r²SCAN predicts that Na2ZnC2O6 [R-3] has a hole effective mass in the ab plane of 5.0 m0 and a m_h* along c of 9.8 m0.
r2SCAN+rVV10 predicts that KBeGaBr4 [P21/m] has a hole effective mass along the b axis of 1.6 m0, a hole effective mass m_h* at 4° to the [101] axis of 1.6 m0 and an effective mass of holes at 20° to the a-axis of 4.3 m0.